With r²SCAN, we obtain for ordered Mg0.5Cd0.5O [Pmmn, #59] an electron effective mass mn* (density of states) of 0.26 m_e, an effective density of states at the conduction band edge at 300 K of 3.4e+18 cm^-3, a gap to the next-higher conduction band of 3.56 eV, a valence-band hole effective mass of 1.3 m_e, a density-of-states mass md* for holes of 4.0 m_e and a NV (300 K) of 2e+20 cm^-3.